Calculated properties

Within PBEsol, MoSi4Ti3 in Pmmm, no. 47 (-2.25% biaxial strain in the (010) plane) is found to have a theoretical bandgap energy of 0.00 eV.
Within LDA (VWN), CoCuAl2 in Cmme (+3% biaxial strain in the (001) plane, other dimensions held) is found to have a theoretical bandgap energy of 0.00 eV.